{"formula": "beta-Ga2O3", "case": "Ga vacancy defect (Vac(Ga)), on the Ga site with 4 O neighbours at a mean 1.84 Å, net spin 2 μB at charge -1 and 1 μB at charge -2, in a metastable form at charge -1", "xc": "HSE06 hybrid DFT", "remark": "one charge is never the lowest (negative U); the carrier changes its orbital on the way; such barriers missed their lab check, and real ones can be far lower", "non-radiative electron-capture barrier by Marcus theory, starting from charge state -1 [eV]": 0.42}
{"formula": "Si", "case": "Au–F complex (Au(Si)–F(i)), net spin 1 μB at charge +1 and 2 μB at charge 0", "xc": "r2SCAN meta-GGA", "remark": "it has rearranged away from the named sites; the spin is unsure; other motions may carry the capture; such barriers missed their lab check, and real ones can be far lower", "Marcus barrier height for hole trapping at the defect with charge 0 [eV]": 0.07}
{"formula": "diamond-cubic Ge", "sg": "Fd-3m", "case": "vacancy of Ge next to interstitial H, net spin 1 μB at charge 0 and 0 μB at charge -1", "xc": "HSE06 hybrid DFT", "remark": "the spin is unsure; such barriers missed their lab check, and real ones can be far lower", "Marcus barrier height for hole trapping at the defect with charge -1 [eV]": 0.01}
{"formula": "AlN", "case": "Be–vacancy complex (Be(Al)–Vac(Al)), net spin 1 μB at charge +1 and 0 μB at charge 0, in a metastable form at charge +1", "xc": "DD-r2SCAN", "remark": "the same atoms are lower as another defect; may be a broken-symmetry spin state; the spin is unsure; the carrier changes its orbital on the way; such barriers missed their lab check, and real ones can be far lower", "Marcus barrier height for hole trapping at the defect with charge 0 [eV]": 0.00}
{"formula": "m-ZrO2", "case": "Mo substitutional on Zr (Mo(Zr)), net spin 1 μB at charge +1 and 2 μB at charge 0", "xc": "HSE06 hybrid DFT", "remark": "the host also self-traps holes; such barriers missed their lab check, and real ones can be far lower", "Marcus barrier height for hole trapping at the defect with charge 0 [eV]": 0.67}
{"formula": "monoclinic HfO2", "sg": "P21/c", "case": "La on Hf's site next to interstitial H, net spin 1 μB at charge -1 and 0 μB at charge -2, in a metastable form at charge -1", "xc": "r2SCAN meta-GGA", "remark": "one charge is never the lowest (negative U); the host also self-traps holes; such barriers missed their lab check, and real ones can be far lower", "Marcus barrier height for hole trapping at the defect with charge -2 [eV]": 0.00}
{"formula": "4H-SiC", "sg": "P63mc", "case": "C on Si's site next to interstitial H, on the hexagonal site of Si, net spin 0 μB at charge +1 and 1 μB at charge 0, in a metastable form at charge +1", "xc": "DD-r2SCAN", "remark": "such barriers missed their lab check, and real ones can be far lower", "non-radiative electron-capture barrier by Marcus theory, starting from charge state +1 [eV]": 1.97, "classical h⁺ capture barrier (CCD curve crossing, q_initial = 0) [eV]": 0.94, "Marcus barrier height for hole trapping at the defect with charge 0 [eV]": 0.95}
{"formula": "alpha-quartz SiO2", "sg": "P3221, no. 154", "case": "oxygen–silicon divacancy (Vac(O)–Vac(Si)), net spin 1 μB at charge +1 and 0 μB at charge 0", "xc": "DD-r2SCAN", "remark": "one charge is never the lowest (negative U); such barriers missed their lab check, and real ones can be far lower", "Marcus barrier height for hole trapping at the defect with charge 0 [eV]": 0.05}
{"formula": "GaN", "case": "Ca–vacancy complex (Ca(Ga)–Vac(N)), net spin 0 μB at charge +2 and 1 μB at charge +1", "xc": "DD-r2SCAN", "remark": "such barriers missed their lab check, and real ones can be far lower", "non-radiative electron-capture barrier by Marcus theory, starting from charge state +2 [eV]": 0.84, "classical h⁺ capture barrier (CCD curve crossing, q_initial = +1) [eV]": 0.02, "Marcus barrier height for hole trapping at the defect with charge +1 [eV]": 0.01}
{"formula": "beta-Si3N4", "case": "N vacancy defect (Vac(N)), on the N site with 3 Si neighbours at a mean 1.73 Å, net spin 0 μB at charge +3 and 1 μB at charge +2", "xc": "HISS", "remark": "one charge is never the lowest (negative U); such barriers missed their lab check, and real ones can be far lower", "non-radiative electron-capture barrier by Marcus theory, starting from charge state +3 [eV]": 1.18, "classical h⁺ capture barrier (CCD curve crossing, q_initial = +2) [eV]": 0.01, "Marcus barrier height for hole trapping at the defect with charge +2 [eV]": 0.01}
{"formula": "zinc-blende Si0.5Ge0.5", "case": "C–vacancy complex (C(Si)–Vac(Si)), an ordered alloy, net spin 1 μB at charge +1 and 0 μB at charge 0", "xc": "DD-r2SCAN", "remark": "the same atoms are lower as another defect; the spin is unsure; may be a broken-symmetry spin state; such barriers missed their lab check, and real ones can be far lower", "Marcus barrier height for hole trapping at the defect with charge 0 [eV]": 0.00}
{"formula": "GaAs", "case": "Pt substitutional on Ga (Pt(Ga)), net spin 2 μB at charge +1 and 3 μB at charge 0", "xc": "HISS", "remark": "the spin is unsure; such barriers missed their lab check, and real ones can be far lower", "Marcus barrier height for hole trapping at the defect with charge 0 [eV]": 0.02}